{"compound": "BiSbS₃", "system": "neutral antisite Sb on the S sublattice (next to 1 Bi and 2 Sb) in a sheet, calculated in a cell of 20 atoms", "method": "hybrid DFT (HSE06)", "remark": "doubtful", "E_vac − E_CBM [eV]": 6.00}
{"compound": "AgGaNBr", "space_group": "R3m", "system": "(11-20) surface, 10.0 Å film", "method": "DFT-LDA", "E_vac − E_CBM [eV]": 5.80}
{"compound": "Rb₃Bi", "system": "(0001)-oriented film, thickness: approx. 12 Å", "method": "DFT (PBE)", "E_vac − E_CBM [eV]": 2.11}
{"compound": "Al₃PAs₂(010) surface", "space_group": "Imm2, orthorhombic", "system": "6.0-Å-thick slab", "method": "DFT (PBE)", "E_vac − E_CBM [eV]": 5.05}